Calculated properties

1. HfAg5 (space group P4/mmm), -1% biaxial strain in the (001) plane: PBEsol+SOC electronic DOS in a window of about ±0.2 eV centered on the Fermi energy 0.531 states/eV per atom
2. Co8RhPt (space group P4/m): optB88-vdW magnetic moment per atom 1.45 μB per atom
3. CsCl-type rhodium aluminide, (111) biaxial strain, ε = +1%: PBEsol (remark: without LO-TO splitting) highest phonon wavenumber at q = 0 (without LO–TO splitting) 297 cm^-1
4. BaSrCaS3 (space group C2/m): MACE-MPA-0+D3(BJ) (machine-learned potential) bulk modulus K 50 GPa